Calculated properties

compound & symmetry & theory & calculated absorption threshold measured from the band-gap energy [eV] & direct optical absorption onset E$_{onset}$ at 10 μm⁻¹ [eV] & direct optical absorption coefficient α at λ = 589 nm [per μm] & η$_{max}$ of an ideal 0.5 μm thick solar cell (direct transitions only) [%] \\
\hline
In$_5$AgTe$_8$ & C2, no. 5 & r2SCAN+rVV10 shifted to the HSE06 gap & 0.63 & 2.07 & 11 & 21.3 \\
Ca2YPaSb4 & P2/m & r2SCAN+rVV10 shifted to the HSE06 gap & 0.26 & 1.16 & 45 & 8.9 \\
ordered CdSe$_{0.5}$S$_{0.5}$ & P$\bar{4}$m2, no. 115 & r2SCAN+rVV10 shifted to the HSE06 gap & 0.03 & 3.11 & 4.5 & 26.4 \\
thallic arsenate (TlAsO$_4$) & Cmcm, no. 63 & r2SCAN shifted to the HSE06 gap & 1.04 & 4.04 & 0.00 & 6.1 \\
SnMnZnO$_4$ & P4$_1$22, no. 91 & r2SCAN+U shifted to the HSE06 gap & 0.77 & 4.35 & 0.36 & 11.4 \\
In$_2$Se$_2$S & C2/m, no. 12 & r2SCAN+rVV10 shifted to the HSE06 gap & 0.21 & 2.83 & 0.00 & 16.3 \\
Cd$_2$EuI$_6$ & R$\bar{3}$m, no. 166 & r2SCAN+rVV10 shifted to the HSE06 gap & 0.22 & 5.21 & 0.00 & 13.5 \\
C20H18Cr & P21/c & r2SCAN+rVV10 shifted to the HSE06 gap & 0.02 & 2.95 & 0.00 & 6.1 \\
MgHgS2 & P-4m2 & r2SCAN shifted to the HSE06 gap & 0.03 & 3.24 & 0.85 & 19.7 \\
UIn$_2$I$_4$Cl$_2$ & C2/m, no. 12 & r2SCAN+rVV10 shifted to the HSE06 gap & 0.15 & 4.14 & 0.00 & 7.8 \\
Sr2GdWO6 & C2/m & r2SCAN+U shifted to the HSE06 gap & 1.44 & 3.99 & 0.33 & 9.2 \\
RhCs$_4$O$_5$ & I4, no. 79 & r2SCAN shifted to the HSE06 gap & 0.03 & 2.70 & 0.00 & 18.3 \\
CuAg$_3$S$_2$ & P1, no. 1 & r2SCAN shifted to the HSE06 gap & 0.60 & 2.60 & 1.6 & 13.8 \\
HfCa$_7$N$_6$ & Ibam, no. 72 & r2SCAN shifted to the HSE06 gap & 0.48 & 3.36 & 0.00 & 9.6 \\
Sr2Ru3O10 & P-1 & r2SCAN shifted to the HSE06 gap & 0.02 & 1.23 & 23 & 32.4 \\
Pa$_2$CuTl$_2$S$_6$ & C2/m, no. 12 & r2SCAN+rVV10 shifted to the HSE06 gap & 0.00 & 1.06 & 2.8 & 29.7 \\
Tl3Ce3HfS8 & R-3m & r2SCAN+rVV10 shifted to the HSE06 gap & 0.13 & 4.12 & 1.0 & 15.0 \\
PaPbRbS$_4$ & Imma, no. 74 & r2SCAN+rVV10 shifted to the HSE06 gap & 0.66 & 3.15 & 0.00 & 7.5 \\
V$_2$CuAgO$_6$ & C2/c, no. 15 & r2SCAN shifted to the HSE06 gap & 0.04 & 2.22 & 2.9 & 21.4 \\
BaGeS$_2$ & Pmc2$_1$, no. 26 & r2SCAN+rVV10 shifted to the HSE06 gap & 0.12 & 2.11 & 9.4 & 26.7 \\
ScCu$_2$O$_4$ & I4$_1$/a, no. 88 & r2SCAN shifted to the HSE06 gap & 0.01 & 1.95 & 23 & 26.9 \\
FeZnAs$_2$O$_7$ & P2$_1$/c, no. 14 & r2SCAN+U shifted to the HSE06 gap & 1.84 & 5.12 & 0.00 & 1.0 \\
Sr$_3$Ba$_2$As$_4$ & P2$_1$/c, no. 14 & r2SCAN+rVV10 shifted to the HSE06 gap & 0.16 & 2.41 & 5.3 & 28.0 \\
KSeO$_2$Cl & P2$_1$/m, no. 11 & r2SCAN shifted to the HSE06 gap & 0.04 & 3.05 & 0.00 & 4.5 \\